1. tetragonal Au5 Hf3 (space group P4/mmm, tetragonal): GGA-PBEsol wavenumber of the lowest-lying optical phonon at the Brillouin zone centre (negative if imaginary) 39.05 cm-1